First-principles data

compound & space group & method & calculated band gap [eV] \\
\hline
W$_{2}$S$_{3}$Se & Pm & rev-vdW-DF2 & 0.97 \\
AlHfN$_{2}$F & P-6m2 & optB88-vdW & 2.03 \\